r2SCAN run on Hf₆NbSn₂ in P31m, #157, Nb_{Hf}[0] (11-fold site), 27-atom supercell finished: average outward movement of the atoms coordinating the defect site = -0.037 Å, largest host-atom relaxation distance = 0.210 Å